| compound | symmetry | system | method | remark | result |
|---|---|---|---|---|---|
| Si3N4 | - | recoiling N atom, β-Si3N4 structure, on a threefold axis, bonded to 3 Si, 182-atom cell at 0 K, kicked about 3° off the line of one of its bonds, towards that neighbour, 3° from pointing at a bonded neighbour, 87° from the c axis, on a line that passes 0.1 Å from the Si atom 1.7 Å ahead | r²SCAN molecular dynamics | not checked against measurements; a lower window of damage may have been missed | threshold displacement energy (for any lasting damage) 49.1 eV |
| tetragonal P42/nmc HfO$_2$ with Y substituting 6.25% of the cation sites and charge-compensating vacancies on 1.56% of the O sites | - | +3% biaxial strain relative to the polar phase's (111) plane, lowest-energy orientation for this phase, one Hf$_{30}$Y$_2$O$_{63}$ SQS cell | r2SCAN | the same calculation in r2SCAN+rVV10 missed its lab check; the tetragonal cell is distorted, and is tetragonal only on average | energy relative to the polar Pca21 film -4.7 meV per formula unit |
| slab of GaN with SiO$_2$-covered polar faces | - | N atom (bonded to 1 Si at 1.88 Å and 3 Ga at 1.89 to 1.97 Å; bonded to the added Si; 1.6 Å into the GaN from the interface at the Ga face (0001) of GaN) at a Ga dangling bond (backed by three N) with Si in place of the Ga (charge 0; 0.6 Å into the GaN from the interface at the Ga face (0001) of GaN) in a stack | HSE06 ΔSCF | atoms' shifts narrowly missed their lab check; one small model of the interface | core-level N 1s binding-energy shift (relative to the same atom without the defect) 0.12 eV |
| Cu(111)/bcc Ta(110) CSL heterointerface containing Ir | - | areal solute density 1/0.78 nm⁻², commensurate 14:10 surface cells, θ = 10.2°, ε(Ta) = 3.1%, -2.7% | RPBE | the same calculation in r2SCAN missed its lab check; an idealized interface, with no sites tried inside the Ta; the conductor would break within itself first | Rice-Wang change in the work of separation per solute atom (negative if embrittling) (solute on the Cu fracture surface) 1.32 eV |
| CH$_3$CH$_2$I(ads) → CH$_2$CH$_2$I(ads) + H(ads) on Ru(0001) at a C$_2$H$_5$ precoverage of 4.9 nm⁻² | - | 1.02 nm² surface supercell | r²SCAN+rVV10//rev-vdW-DF2 | the same calculation in rev-vdW-DF2 missed its lab check on clean surfaces' barriers; the layer has a lower arrangement that the search missed; the barrier may be too high, as the path starts above the reactants' lowest state; the search may have missed a lower arrangement of the layer | activation barrier from the adsorbed reactant 1.13 eV |
| amorphous ternary oxide containing gallium and zinc in a mole ratio of 2 to 1 | - | O atom (bonded to 2 Ga and 1 Zn at 1.85 to 1.98 Å), quenched structure 6, no defects | r2SCAN | such values missed their lab check; a learned potential made the glass; the sign means little, as η is near 1 | quadrupole coupling C_Q of ¹⁷O -5.25 MHz; field-gradient asymmetry η 0.99 |
| (100) LiF | - | ligand transfer F* + HfCl4 → Cl* + HfFCl3, which hands Cl to a top Li atom (originally bonded to 5 F), surface unit cell of 1.18 nm² | r²SCAN+rVV10 | this method missed its lab check on barriers; no saddle was found | activation barrier (from the adsorbed state) 1.10 eV |
| O-site vacancy in 1:1 Sn:Zn amorphous oxide (cation atomic ratio) | - | - | DD-PBE0 | a learned potential made the glass; leaves out levels buried in the valence band; some of its traps are shallow in r2SCAN, and may ionise in a larger cell | standard deviation over sites of the filled Kohn-Sham defect level (charge 0) 0.48 eV |
| wurtzite GaN | P63mc | Sc on Ga's site next to a vacancy of N, in its lowest form at each charge | HSE06 | the spin is unsure; not checked against measurements | change in formation energy at a hydrostatic volume change of -1.5% (charge -1, Fermi level at the valence band top) 61 meV; change in formation energy at a hydrostatic volume change of +1.5% (charge -1, Fermi level at the valence band top) -72 meV; change in formation energy at -2% biaxial strain in the (001) plane (charge -1, Fermi level at the valence band top) -12 meV; change in formation energy at -1% strain under uniaxial stress along [100] in the most favourable orientation (charge -1, Fermi level at the valence band top) -50 meV; change in formation energy at +1% strain under uniaxial stress along [100] in the most favourable orientation (charge -1, Fermi level at the valence band top) -79 meV |
| hexagonal AlTa$_2$C | P6$_3$/mmc | migration of the palladium interstitial | PBEsol on r²SCAN geometries | not checked against measurements | migration barrier (within the (001) plane) 0.66 eV; solution energy at the highest saddle (against bulk Pd) 0.93 eV |
| single silver adatom on iridium (111) subjected to 1.5% in-plane biaxial compression | - | - | RPBE | not checked against measurements | hopping diffusion barrier in the easiest direction 0.080 eV |
| rutile SnO$_2$ | P4$_2$/mnm | cadmium-on-tin substitution (Cd$_{Sn}$), total magnetic moment 3 μB for q = +1 and 2 μB for q = 0, metastable configuration at q = 0 | HSE06 | such barriers missed their lab check, and real ones can be far lower | Marcus capture barrier (electron capture at charge +1) 1.17 eV; classical capture barrier from the configuration-coordinate curves (hole capture at charge 0) 0.00 eV; Marcus capture barrier (hole capture at charge 0) 0.00 eV |
| reaction of gaseous TiI4 with 6 SiH4(g) to give solid TiSi2, 4 SiH3I(g) and 6 H2(g) | - | - | r²SCAN+rVV10//rev-vdW-DF2 | this method missed its lab check, putting depositions too far uphill | electronic reaction energy -0.04 eV; reaction free energy with each gas at 1 bar (200 °C) -1.77 eV; reaction free energy with each gas at 1 bar (300 °C) -2.10 eV; reaction free energy with each gas at 1 bar (400 °C) -2.44 eV |
| AlN | - | beryllium–sulfur defect pair (Be$_{Al}$–S$_{N}$), spin-1/2 center with charge +1, near-Cs symmetry | HSE06 | - | net spin on all the Al atoms 0.01 electrons; net spin on all the Be atoms 0.01 electrons; net spin on all the N atoms 0.95 electrons; net spin on all the S atoms 0.04 electrons |
| hexagonal ZrB$_2$ | P6/mmm | migration of the cadmium interstitial | RPBE on r²SCAN geometries | not checked against measurements; a lower path may be missing | migration barrier (along [001]) 4.73 eV; upper bound on the migration barrier (in all three dimensions) 4.76 eV; migration barrier as a true interstitial, never resting on a host atom's site 0.21 eV |
| the gas-phase protolysis TiBr3I + HI → TiBr2I2 + HBr | - | - | CCSD(T)//ωB97X-D3(BJ) | the same calculation in ωB97M-V missed its lab check on activation energies; its basis overbinds saddles with such heavy atoms, so the barrier is probably too low | activation enthalpy at 298 K (from separated reactants, singlet path) 62.6 kJ/mol |
| gas-phase abstraction Ti(CH3)2Cp2 + NH2 → Ti(CH2)(CH3)Cp2 + NH3 | - | - | r²SCAN-D4//ωB97X-D3(BJ) | the same calculation in ωB97M-V missed its lab check on activation energies | activation enthalpy at 298 K (from separated reactants, doublet path) -7.5 kJ/mol |
| non-crystalline HfSiO$_4$ | - | reaction Hf-O + HBr → Hf-Br + H-O of one molecule with one Hf-O bond, for one 2.02 Å Hf–O linkage taken as typical, its attacked Hf starting with 6 bonds to O and its outgoing O with 3 to Hf at 113° and 147° to the linkage, once the molecule has reacted | r²SCAN+rVV10 | a learned potential made the glass; other bonds change too; the molecule splits at another bond first; the attacked bond doesn't fully break | distance from the attacked Hf to the leaving O 2.11 Å; distance from the attacked Hf to the molecule's Br 2.74 Å; distance from the molecule's Br to the transferred H 4.52 Å; distance from the leaving O to the transferred H 0.99 Å |
| SF6 adsorbed on bare Cu2O(111) | - | coverage 0.81 per nm², reacted: split into SF3 (unbound) and 3 × F (on Cu), 3 S-F bonds opened | r²SCAN+rVV10 | not checked against measurements; other products may be lower | reactive adsorption energy from the gas (negative if exothermic) -2.47 eV |
| amorphous ternary oxide containing gallium and zinc in a mole ratio of 1 to 1 | - | O atom (bonded to 2 Ga and 1 Zn at 1.82 to 1.95 Å), quenched structure 3, no defects | r2SCAN | such values missed their lab check; a learned potential made the glass | quadrupole coupling C_Q of ¹⁷O 4.01 MHz; field-gradient asymmetry η 0.55 |
| monoclinic Ga$_2$O$_3$ | - | cadmium-on-gallium substitution (Cd$_{Ga}$), charge 0, spin 1/2, on the Ga site with 6 O at a mean 2.00 Å, about C1 symmetry, nucleus: O with 2 Ga at 1.88 to 2.02 Å and 1 Cd at 2.17 Å, with the most spin | r²SCAN on HSE06 geometries | in a test radical the isotropic part was over 25% off the all-electron value | isotropic ¹⁷O hyperfine coupling a -54.1 MHz; axial ¹⁷O hyperfine coupling b (A∥ = a + 2b) -62.3 MHz |
| pristine rhodium (111) substrate | - | surface Rh atom (bonded to 9 Rh, and to C of the adsorbate; 0.1 Å above the adsorbate-free surface's top heavy atom) beside the adsorbed product of the step Me* → CH2* + H* (earlier: Me is adsorbed alone), adsorbed at an areal density of 1.01/nm² | r²SCAN+rVV10 | the product may have lower forms | shortest bond length Rh-Rh 2.66 Å; longest bond length Rh-Rh 2.74 Å; bond length Rh-C (to the adsorbate) 2.01 Å |
| AlAs | - | tellurium-on-arsenic substitution (Te$_{As}$), lowest formation energy configuration for each q | HSE06 | not checked against measurements | relaxation volume (charge +1, Fermi level at the valence band top) 11.2 Å³; relaxation volume (charge +1, Fermi level at the conduction band bottom) 7.8 Å³; slope of the formation energy with tensile biaxial strain in the (001) plane (charge +1, Fermi level at the valence band top) -56 meV/%; slope of the formation energy with tensile strain under uniaxial stress along [110] (charge +1, Fermi level at the valence band top) -27 meV/% |
| corundum (Al$_2$O$_3$) | - | niobium-on-aluminum substitution (Nb$_{Al}$), charge 0, spin 1, about C3 symmetry, nucleus: Nb with 6 O at 2.04 to 2.13 Å, part of the defect and with the most spin | PBEsol on HSE06 geometries | transition-metal guests' couplings missed their lab check; much of the isotropic part may be the PAW potential's error; the PAW potential put a test molecule's isotropic part far off; the orbital term is left out, and may be large | isotropic ⁹³Nb hyperfine coupling a -154 MHz |
| Si0.5Ge0.5(100)-(2×1), with one H on each dimer atom, then modified (H replaced by Cl: 6.5 per nm²) | - | recoil ejection of SiCl from the surface, kick along the outward normal to the group SiCl as a whole, which has 3 Si-Ge bonds to the surface and whose Si lies 2.03 Å below the highest atom, 1.22 nm² cell at 0 K, one trajectory after a recoil of 7.543 eV | r²SCAN molecular dynamics | - | gain in potential energy (at 12.48 fs) 1.09 eV; gain in potential energy (at 24.47 fs) 2.80 eV; gain in potential energy (at 38.27 fs) 4.13 eV; gain in potential energy (at 59.07 fs) 4.82 eV; gain in potential energy (at 79.01 fs) 4.80 eV; gain in potential energy (at 101.24 fs) 5.09 eV |
| lone H atom on free-standing monolayer h-BN with a hexagonal hole made by removing the six atoms of one ring | - | - | HSE06-D3(BJ) on r²SCAN+rVV10 geometries | barely checked against measurements | binding energy (at its deepest site, against the free atom, positive if bound) 3.70 eV; energy relative to ½ H2 (at its deepest site) -1.44 eV; energy relative to an adatom on the pristine sheet (at its deepest site) -3.67 eV |
| a-SiCN:H with 21 at.% H (modeled as Si$_{46}$N$_{32}$C$_{26}$H$_{28}$) | - | reaction Si-H + HCl → Si-Cl + H2 of one molecule with one Si-H bond, at one 1.49 Å bond picked for a low transition state and for a low product, with the attacked Si bonded to 1 H, 2 N and 1 C, and the leaving H to 1 Si | r²SCAN+rVV10 | not checked against measurements; the glass is a bond-switching model; this glass's gap and easiest reactions may be those of defects | energy of the molecule beside the bond before it reacts (relative to the free gas and the empty glass) -0.25 eV |
| AlH2Cp adsorbed on Al-terminated Ni2Al3(10-11) | - | - | rev-vdW-DF2 | this method missed its lab check; an adsorbate's ring lies on the surface, and has nearly left its metal | formation energy (against AlH2Cp(g)) -2.37 eV; formation energy (against Al(s), CH4(g) and H2(g)) 4.22 eV |
| hydroxylated wurtzite ZnO(10-10), with 3.0 terminal OH, 3.0 bridging OH and 3.0 H2O per nm² | - | C atom (in C2H5S; bonded to 2 H, C and S) of reacted EtSH (split into C2H5S (on Zn) and H2O (with OH from the slab, with no bond to the surface)), coverage 0.75 per nm² | HSE06 ΔSCF on r²SCAN+rVV10 geometries | its lab check passed, but had no case like this; other products may be lower | core-level C 1s binding energy (from the vacuum level of the adsorbate-free surface, calibrated to one measured line) 289.76 eV |
| (2×1)-reconstructed Si(100) surface with each dimer capped by one OH and one H and all OH on the same side of the row | - | band of the N-C stretch of CH3 bonded to N (mixed with the N-C stretch of CH2 bonded to C and N; C-C stretch of CH3 bonded to C; the higher in wavenumber of 2 such; one mode per cell) at the reacting site after the step O-H* + Hf(NEtMe)4 → O-Hf(NEtMe)3* + HNEtMe, 1.2 nm² supercell | PBEsol | not checked against measurements; the product may have lower forms | infrared intensity (per cell, field normal to the surface) 11 km/mol |
| shorted MIM capacitor with a wurtzite Al$_{0.67}$Sc$_{0.33}$N(0001) dielectric and Mo(110) electrodes | - | 8 cation planes thick, ordered alloy with zigzag chains of the rarer cation, bcc Mo strained to fit the film, abrupt single-domain model, with 1/3 H added for each outermost cation at its top interface, at the bottom electrode | PBEsol with a finer k-mesh on r²SCAN+rVV10 geometries | the same calculation in r2SCAN+rVV10 missed its lab check; includes any change in the interface's bonding | change in the electron barrier on polarization switching (pointing away from the electrode minus toward it) -0.28 eV |
| InP | - | oxygen–silicon defect pair (O$_{P}$–Si$_{In}$), charge +1, spin 1/2, about Cs symmetry, nucleus: In with 4 P at 2.55 to 2.57 Å, 4.16 Å from the atom with the most spin, mean of 2 alike | HSE06 | this charge is never the stable one; the isotropic part lacks core polarization | principal ¹¹⁵In hyperfine value (smallest in size) 86.4 MHz; principal ¹¹⁵In hyperfine value (middle in size) 87.9 MHz; principal ¹¹⁵In hyperfine value (largest in size) 104 MHz |